First-principles data

| crystal | space group | system | method | remark | electron effective mass m* [mₑ] |
|---|---|---|---|---|---|
| W$_{2}$Ca$_{6}$N$_{6}$O | R-3 | P = 3 GPa | DFT-PBEsol | - | 1.39 |
| GeGaSbSe | P3m1 | - | BEEF-vdW | - | 0.32 |
| C$_{12}$H$_{18}$Cd$_{2}$Cl$_{4}$N$_{6}$Se$_{2}$ | P-1 | - | HSE06+D3(BJ) | doubtful | 2.90 |
| beta-HfBaP$_{2}$O$_{8}$ | - | - | AM05 | - | 0.67 |
| wolframite indium tantalate | - | (001) biaxial strain, ε = -1% | DFT-PBEsol | - | 1.05 |
| Te2SeSO8 | Cm, no. 8 | uniaxial strain ∥ [100]: -2.4%, transverse dimensions constant | DFT-PBEsol | - | 0.50 |
| Ca2TeF2 | P-3m1 | -0.5% biaxial strain in the (11-20) plane | DFT-PBEsol | - | 0.54 |
| C$_{6}$F$_{8}$O$_{4}$ | P-1 | +3% uniaxial strain parallel to [100] | r2SCAN+D3(BJ) | doubtful | 6.20 |
| Cd$_{2}$Mg$_{2}$RbKCs$_{2}$Sb$_{4}$ | Fmm2 | - | LAK | - | 0.18 |
| C4H12CuN2O4 | P21/c | at 1 GPa | PBEsol+U+SOC | doubtful | 4.77 |
| C$_{8}$H$_{8}$N$_{2}$O$_{2}$ | C2/c | P = 3 GPa | HSE06+D3(BJ) | - | 1.52 |
| C$_{10}$H$_{6}$Tl$_{2}$F$_{4}$N$_{4}$ | C2/m | P = 3 GPa | N12 | - | 1.64 |
| ZnN$_{2}$O$_{6}$ | Pa-3 | -2.4% uniaxial strain parallel to [110] | DFT-PBEsol | doubtful | 7.82 |
| Al$_{5}$InP$_{2}$As$_{4}$ | P3m1 | (0001) biaxial strain, ε = -0.5% | PBEsol+SOC | - | 0.33 |
| KSnAs | P63mc | - | SCAN | - | 0.10 |
| Cd3Zn2STe4 | Cm | at 2 GPa | GLLB-SC | - | 0.10 |
| Tl2Al3P3S3 | Pmm2 | - | DFT-PBEsol | - | 0.19 |
| CdMnSe2 | Cm | - | DFT (r2SCAN) | - | 0.17 |
| Zn2ScAl3O8 | Cm | - | DFT (r2SCAN) | - | 0.41 |
| Sn$_{2}$HfS$_{2}$Se$_{4}$ | Cm | - | vdW-DF-cx | - | 0.90 |
| rubidium lead bromide | R-3c | - | DFT-PBEsol | - | 0.39 |
| SiSn | P3m1 | -2.25% biaxial strain in the (0001) plane | DFT (r2SCAN) | - | 0.28 |
| CaSi4O4 | I41/amd | - | BEEF-vdW | - | 1.27 |
| C$_{18}$H$_{4}$Cl$_{4}$As$_{4}$S$_{4}$ | P-1 | +3% uniaxial strain parallel to [001] | r2SCAN+D3(BJ) | - | 2.15 |
| Al2SiO5 | Cmcm | - | hybrid DFT (HSE06) | - | 0.41 |
| MnCuO$_{2}$ | P-1 | under biaxial strain of +2% in the (001) plane, other dimensions fixed | DFT-PBEsol | - | 0.87 |
| Rb2CaBr4 | I4/mmm | - | DFT (r2SCAN) | - | 0.39 |
| silver metasilicate | P2$_{1}$2$_{1}$2$_{1}$ | +1.6% uniaxial strain parallel to [010] | DFT-PBEsol | - | 0.57 |
| Ag$_{3}$GeF$_{7}$ | R3m | at the lattice parameters of Ag$_{3}$TiF$_{7}$ | DFT (LDA) | - | 0.44 |
| Zn$_{3}$MgSTe$_{3}$ | Amm2 | +1% uniaxial strain parallel to [100] | DFT-PBEsol | - | 0.10 |
| InNbO4 | P2/c | - | AM05 | - | 1.06 |
| Sn$_{3}$ZnO$_{4}$ | I4mm | - | DFT (LDA) | - | 0.34 |